- Cu₃NbTi (I4mm): DFT-PBEsol volume 13.7 Å³/atom
- MgO₂Sn (P4mm), 6 GPa: DFT (LDA) computed band gap 0.66 eV
- AuPt (R3̄m): SCAN density of states within about 0.2 eV of the Fermi level 0.587 states/eV per atom, mean Fermi velocity 6.598 10⁵ m/s
- CuFe₂Pd (P3m1): DFT-PBEsol magnetic moment 1.39 μB/atom
- AsBaClSr (P4/mmm): PET-OMat-S (machine-learned potential) volume 33.6 Å³/atom
- CaN₂ScTl (R3m): DFT-PBEsol density 6.760 g/cm³, mean distance to the nearest neighbour 2.259 Å, lattice constant a 3.403 Å, lattice constant c 23.32 Å, mean distance from the Sc site to its 3 nearest neighbours 2.123 Å
- Hg₃Mg₃Se₂Te₄ (P3m1): DFT-PBEsol lowest optical phonon at the zone centre (negative if imaginary) 13.97 cm⁻¹
- P₂Pd₃S₈ (P3̄m1), -1.5% equibiaxial strain in (0001): PBE+D3(BJ) static dielectric constant 8.4
- ordered W₀.₅Mo₀.₅N (P6₃/mmc), uniaxial strain ε = +3% along [11̄00]: DFT (LDA) volume 9.9 Å³/atom
- Pb3Ti2SnO9 (P4mm): DFT-r2SCAN formation energy -2.24 eV/atom
- O₄TiV (P2₁/c): DFT-HSE06 magnetic moment 0.17 μB/atom
- LaO₆V₂Y (P4/mmm): PBEsol+U (remark: not the ground state) computed band gap 0.00 eV
- Ag₂CuIn (P3m1), +0.75% equibiaxial strain in (0001): DFT-PBEsol strain normal to the (0001) plane -0.782 %
- Ti3Nb2C2N3 (Imm2): DFT (LDA) (remark: doubtful: it includes the strain energy of another functional's geometry) formation energy -1.40 eV/atom
- BC₂N (P222₁), under biaxial strain of -2.4% in the (010) plane, other dimensions fixed: DFT-r2SCAN (remark: doubtful: it includes the strain energy of another functional's geometry) energy relative to the unstrained cell 26.97 meV/atom
- ordered AgCl₀.₂₅I₀.₇₅ (P3m1), under uniaxial strain of +2% in the [112̄0] direction, other dimensions fixed: PBE0@PBE computed smallest direct gap 2.889 eV